DFT results

ordered MgSe$_{0.6}$Te$_{0.4}$ in No. 44 by r2SCAN -> theoretical smallest direct gap 2.522 eV
Cs2 Ga1 O4 Sc1 in No. 10 by DD-PBE0 -> theoretical smallest direct gap 4.227 eV
Cl3 In1 Tl1 in No. 146 by DD-r2SCANH -> theoretical smallest direct gap 3.981 eV
scandium arsenate in No. 65 by GW (G0W0@r2SCAN) -> theoretical smallest direct gap 3.042 eV
β-beryllium oxide, (100)-plane biaxial strain: -1.2% by RS-DDH -> theoretical smallest direct gap 10.77 eV; vs measured: unstrained BeO (wurtzite, P63mc): band gap = 10.63 eV (77 K, direct)
Au1 La2 Li1 O2 Te2 in No. 115, (001)-plane biaxial strain: +1.5% by MS-B86bl -> theoretical smallest direct gap 1.400 eV
Bi1 La1 Na2 S4 in No. 10, uniaxial [100] strain of +1.5% by HSE06 -> theoretical smallest direct gap 2.858 eV
Cl3 F1 in No. 36 by HSE06+D3 -> theoretical smallest direct gap 4.577 eV
Be1 Te2 Zn1 in No. 115, uniaxial [110] strain of -1.6% by LDA+U -> theoretical smallest direct gap 1.950 eV
WSnO4 in Pnna, +1.5% biaxial strain in the (001) plane by HSE06 (remark: doubtful: two programs disagree under PBEsol) -> theoretical smallest direct gap 2.517 eV; vs measured: unstrained WSnO4 (β, cubic, P213): band gap = 2.6 eV
Al3 Ga3 In1 P4 Sb3 in No. 8, (001)-plane biaxial strain: +1.5% by LDA -> theoretical smallest direct gap 0.358 eV
Al2 As3 In5 P4 in No. 160, (0001)-plane biaxial strain: +0.8% by r2SCAN -> theoretical smallest direct gap 0.949 eV
Ga4 Mn1 Re3 Si4 in No. 107 by HSE06 -> theoretical smallest direct gap 1.209 eV
Mg1 S2 Te1 Zn2 in No. 44, uniaxial [100] strain of -1.6% by PBEsol+D3 -> theoretical smallest direct gap 1.253 eV
Au1 Na1 P2 in No. 8 by r2SCAN (remark: doubtful: it relaxed to a cell whose proportions differ from the given one's by over 8%) -> theoretical smallest direct gap 1.450 eV
ordered Cd$_{0.5}$Zn$_{0.5}$S in No. 160 by r2SCAN+rVV10 -> theoretical smallest direct gap 1.765 eV